Computed values

Within rigid-ion Morse (force field), SiGeO₄ [Pmn2₁, orthorhombic] is found to have a volume of 8.9 Å³/atom.